DFT results

DFT (PBEsol) predicts that O impurity in the Σ5 (001) twist GB of fcc Rh (one solute atom per 0.72 nm²) (remark: the same calculation in r2SCAN missed its lab check) has a minimum segregation energy over all sites, relative to an interstitial site in bulk Rh (negative if bound) of -1.14 eV.